## rhombohedral Al₂GaO₆Sc (R3)
PBEsol results
static dielectric constant ε_0: 14.1

## monoclinic BeO₂Zn (Cm)
PBE results
static dielectric constant ε_0: 9.4

## orthorhombic Al₂AsGaP₂ (Imm2)
PBEsol results
static dielectric constant ε_0: 11.7

## hexagonal Lu₂O₃
PBEsol results
static dielectric constant ε_0: 20.6
experimental value: Lu2O3 (cubic, Ia-3): static permittivity 12.5 (bulk value)

## rhombohedral MgO₅Zn₄ (R3m)
PBE results
remark: doubtful
static dielectric constant ε_0: 9.6

## rhombohedral GeO₆Sc₂Ti (R3)
LDA results
static dielectric constant ε_0: 38.3

## cubic Li₈O₃S (Pm3̄m)
r²SCAN results
static dielectric constant ε_0: 9.5

## cubic F₃Ga (Pm3̄m)
PBEsol results
static dielectric constant ε_0: 6.6